We ran r2SCAN ΔSCF on a Zn atom (with a share of the trapped electrons; neighbours O at 1.97, 2.02 and 2.02 Å; nearest metal Zn at 2.32 Å; 2.17 Å from the defect) at an O vacancy holding one H (charge -1; as H on metal; the missing O was bonded to 5 Zn; nearest metals Zn at 2.0 Å, Zn at 2.0 Å, Zn at 2.2 Å, Zn at 2.4 Å and Zn at 2.5 Å) in amorphous Ga-Zn oxide (Ga:Zn = 1:5) (remark: not checked against measurements; a learned potential made the glass; it may ionize in a larger cell; metals trap two of the electrons, and in HSE06 such forms are almost never as stable as charge +1; without the cell's charged background, about 0.2 eV higher per unit of positive charge) and found that its Zn 2p binding energy relative to the average for zinc in the defect-free film is -0.61 eV.

When the H–vacancy complex (H_i–Va_S) in zinc-blende ZnS (charge -1, atom: Zn with 3 S at 2.43 to 2.69 Å and 1 Zn at 2.44 Å, 1.9 Å from the defect) is calculated with r2SCAN ΔSCF (remark: such values missed their lab check, which had only other elements), the Zn 2p BE shift vs. pristine crystal is -0.99 eV, the Zn 2p BE shift due to initial-state effects, relative to the perfect lattice is -0.85 eV and the final-state relaxation contribution to the Zn 2p BE shift from the perfect-lattice value is -0.14 eV.

When a Zn atom (neighbours O at 1.95, 1.97 and 2.04 Å; H at 1.71 Å; nearest metal Zn at 2.89 Å; 1.71 Å from the defect) at an O vacancy holding one H (charge -1; as H on metal; the missing O was bonded to 2 In and 2 Zn; nearest metals Zn at 1.9 Å, In at 2.1 Å, In at 2.3 Å, Zn at 2.7 Å and Zn at 3.2 Å) in amorphous In-Zn oxide (In:Zn = 1:2) is calculated with LAK ΔSCF on r2SCAN geometries (remark: not checked against measurements; a learned potential made the glass; it may ionize in a larger cell; metals trap two of the electrons, and in HSE06 such forms are almost never as stable as charge +1; without the cell's charged background, about 0.2 eV higher per unit of positive charge), the Zn 2p binding energy relative to the average for zinc in the defect-free film is 0.42 eV.

We ran HSE06 ΔSCF on r2SCAN geometries on a Zn atom (neighbours O at 1.96, 1.97, 2.02 and 2.06 Å; nearest metal Zn at 2.86 Å; 3.05 Å from the defect) at interstitial H (charge +1; as a hydroxyl; nearest metals Zn at 2.3 Å, Zn at 2.4 Å, Ga at 2.6 Å, Zn at 2.7 Å and Zn at 3.1 Å) in amorphous Ga-Zn mixed oxide with a molar Ga-to-Zn ratio of 1:2 (remark: not checked against measurements; a learned potential made the glass; includes a lasting rearrangement of the glass; without the cell's charged background, about 0.2 eV higher per unit of positive charge) and found that its Zn 2p binding energy relative to the average for zinc in the defect-free film is 0.26 eV.

When a Zn atom (bonded to 4 O at 1.95 to 2.07 Å; 1.3 Å from the defect's centre; 0.7 Å into the amorphous In3GaZn2O8 from the interface) at an In vacancy with added 2 H (charge +1; 1.5 Å into the amorphous In3GaZn2O8 from the interface) in a stack of a-Al2O3-coated a-In3GaZn2O8 is calculated with HSE06 ΔSCF (remark: atoms' shifts narrowly missed their lab check; one small model of the interface; includes a wider rearrangement of the stack), the Zn 2p BE shift (reference: mean peak position inside the amorphous In3GaZn2O8, defect absent) is 1.01 eV.

We ran r2SCAN ΔSCF on a Zn atom (neighbours O at 1.91 and 1.94 Å; H at 1.55 Å; nearest metal Zn at 2.95 Å; 1.55 Å from the defect) at an O vacancy with one H 2.1 Å away (charge -1; as H on metal; the missing O was bonded to 1 Ga and 3 Zn; the metals nearest to the vacant site are Ga at 1.7 Å, Zn at 1.8 Å, Zn at 2.0 Å, Zn at 2.6 Å and Zn at 2.7 Å) in InGaZnO4 (amorphous, quench rate = 270 K/ps) (remark: not checked against measurements; a learned potential made the glass; it may ionize in a larger cell; metals trap two of the electrons, and in HSE06 such forms are almost never as stable as charge +1; includes a lasting rearrangement of the glass; without the cell's charged background, about 0.2 eV higher per unit of positive charge) and found that its Zn 2p binding energy relative to the average for zinc in the defect-free film is 0.15 eV.

When the nearest metal to an H on metal at an O vacancy holding one H (charge -1; with two electrons trapped on metals) in amorphous phase of In-Ga-Zn-O with 1:3:6 cation stoichiometry is calculated with LAK ΔSCF on r2SCAN geometries (remark: not checked against measurements; a learned potential made the glass; without the cell's charged background, about 0.2 eV higher per unit of positive charge; some sites may ionize in a larger cell; some sites include a lasting rearrangement of the glass; most sites are probably less stable than at charge +1), the ΔEB(Zn 2p) relative to the Zn average in the defect-free film (mean of 16 sites where the atom is Zn) is 0.07 eV, the minimum Zn 2p core-level binding-energy shift over 16 Zn sites (relative to the Zn mean in the defect-free film) is -0.38 eV and the Zn 2p chemical shift with respect to the average Zn 2p binding energy in the defect-free film, highest of 16 sites where that atom is zinc is 0.46 eV.

When a Zn atom (neighbours O at 1.94, 1.98, 1.98 and 2.01 Å; nearest metal In at 2.95 Å) in amorphous In-Zn mixed oxide with a molar In-to-Zn ratio of 2:1 (non-defective cell, melt-quench realization 6) is calculated with r2SCAN ΔSCF (remark: not checked against measurements; a learned potential made the glass), the Zn 2p binding energy relative to the average for zinc in the defect-free film is 0.08 eV.

When a Zn atom (with a share of the trapped electrons; neighbours O at 1.89, 1.94 and 2.10 Å; nearest metal Zn at 2.44 Å; 2.51 Å from the defect) at interstitial H (charge -1; as a hydroxyl; nearest metals Zn at 2.5 Å, Ga at 2.7 Å, Zn at 2.7 Å, In at 2.9 Å and In at 2.9 Å) in amorphous phase of In-Ga-Zn-O with 2:1:3 cation stoichiometry is calculated with HSE06 ΔSCF on r2SCAN geometries (remark: not checked against measurements; a learned potential made the glass; it may ionize in a larger cell; metals trap two of the electrons, and in HSE06 such forms are almost never as stable as charge +1; includes a lasting rearrangement of the glass; without the cell's charged background, about 0.2 eV higher per unit of positive charge), the Zn 2p binding energy relative to the average for zinc in the defect-free film is -0.16 eV.

We ran HSE06 ΔSCF on r2SCAN geometries on a Zn atom (neighbours O at 1.89, 1.90 and 1.91 Å; nearest metal Ga at 3.16 Å; 2.19 Å from the defect) at an O vacancy (charge +2; the missing O was bonded to 2 In and 2 Zn; nearest metals Zn at 2.2 Å, Zn at 2.2 Å, Ga at 2.7 Å, In at 2.8 Å and In at 2.9 Å) in amorphous phase of In-Ga-Zn-O with 1:1:4 cation stoichiometry (remark: not checked against measurements; a learned potential made the glass; without the cell's charged background, about 0.2 eV higher per unit of positive charge) and found that its Zn 2p binding energy relative to the average for zinc in the defect-free film is 0.74 eV.

When a Zn atom (neighbours O at 1.98, 2.01, 2.06, 2.08 and 2.16 Å; nearest metal Zn at 2.99 Å) in amorphous In-Ga-Zn oxide (In:Ga:Zn = 1:2:1) (defect-free, quenched sample 5) is calculated with r2SCAN ΔSCF (remark: not checked against measurements; a learned potential made the glass), the Zn 2p binding energy relative to the average for zinc in the defect-free film is -0.43 eV.

When a Zn atom (neighbours O at 1.95, 2.02 and 2.02 Å; H at 1.60 Å; nearest metal Zn at 2.77 Å; 1.6 Å from the defect) at an O vacancy holding one H (charge +1; as H on metal; the missing O was bonded to 1 In and 2 Zn; nearest metals Zn at 1.8 Å, Zn at 1.9 Å, In at 2.4 Å, In at 3.4 Å and Zn at 3.5 Å) in amorphous In-Zn mixed oxide with a molar In-to-Zn ratio of 1:1 is calculated with r2SCAN ΔSCF (remark: not checked against measurements; a learned potential made the glass; without the cell's charged background, about 0.2 eV higher per unit of positive charge), the Zn 2p binding energy relative to the average for zinc in the defect-free film is 0.44 eV.

We ran HSE06 ΔSCF on r2SCAN geometries on a Zn atom (neighbours O at 1.92, 1.97 and 2.14 Å; H at 1.61 Å; nearest metal Ga at 2.97 Å; 1.61 Å from the defect) at an O vacancy holding one H (charge -1; as H on metal; the missing O was bonded to 1 In, 1 Ga and 1 Zn; nearest metals Ga at 1.5 Å, Zn at 1.9 Å, In at 2.0 Å, Zn at 3.4 Å and Zn at 3.7 Å) in amorphous phase of In-Ga-Zn-O with 2:1:2 cation stoichiometry (remark: not checked against measurements; a learned potential made the glass; it may ionize in a larger cell; metals trap two of the electrons, and in HSE06 such forms are almost never as stable as charge +1; without the cell's charged background, about 0.2 eV higher per unit of positive charge) and found that its Zn 2p binding energy relative to the average for zinc in the defect-free film is 0.28 eV.

When the nearest metal to an H on metal at interstitial H (charge -1) in amorphous In-Ga-Zn oxide (In:Ga:Zn = 4:2:3) is calculated with LAK ΔSCF on r2SCAN geometries (remark: not checked against measurements; a learned potential made the glass; without the cell's charged background, about 0.2 eV higher per unit of positive charge; some sites include a lasting rearrangement of the glass; most sites probably have a lower form), the minimum Zn 2p core-level binding-energy shift over 8 Zn sites (relative to the Zn mean in the defect-free film) is -0.39 eV, the Zn 2p chemical shift with respect to the average Zn 2p binding energy in the defect-free film, highest of 8 sites where that atom is zinc is 0.15 eV and the average Zn 2p binding energy of the 5 sites bonded to 3 O and 1 H minus the average for Zn in the defect-free film is 0.09 eV.

When a Zn atom (bonded to 3 O at 1.97 to 2.07 Å and 1 N at 2.00 Å; bonded to the added N; 3.1 Å into the amorphous InGaZn4O7 from the interface) at an O vacancy with added N (charge +4; spin moment 1 μB; 1.7 Å into the amorphous InGaZn4O7 from the interface) in a stack of amorphous Al2O3 on amorphous InGaZn4O7 is calculated with r2SCAN ΔSCF on HSE06 geometries (remark: atoms' shifts narrowly missed their lab check; one small model of the interface; the mean of any spin-split line; includes a wider rearrangement of the stack; atoms move off their sites), the defect-induced shift in the Zn 2p binding energy of the same atom is 0.84 eV.

We ran r2SCAN ΔSCF on the nearest metal to an H on metal at interstitial H (charge -1) in amorphous phase of In-Ga-Zn-O with 5:1:6 cation stoichiometry (remark: not checked against measurements; a learned potential made the glass; without the cell's charged background, about 0.2 eV higher per unit of positive charge; some sites include a lasting rearrangement of the glass; most sites probably have a lower form) and found that its average Zn 2p binding energy of the 14 sites bonded to 3 O and 1 H minus the average for Zn in the defect-free film is 0.14 eV and its average Zn 2p binding energy of the 4 sites bonded to 4 O and 1 H minus the average for Zn in the defect-free film is 0.04 eV.

When a metal with a share of the trapped electrons at interstitial H (charge -1; with two electrons trapped on metals) in amorphous Ga-Zn mixed oxide with a molar Ga-to-Zn ratio of 1:1 is calculated with HSE06 ΔSCF on r2SCAN geometries (remark: not checked against measurements; a learned potential made the glass; without the cell's charged background, about 0.2 eV higher per unit of positive charge; some sites may ionize in a larger cell; most sites include a lasting rearrangement of the glass), the mean Zn 2p binding energy of the 5 sites bound to 2 O minus that of all Zn atoms in the defect-free film is 0.24 eV and the mean Zn 2p binding energy of the 22 sites bound to 3 O minus that of all Zn atoms in the defect-free film is -0.25 eV.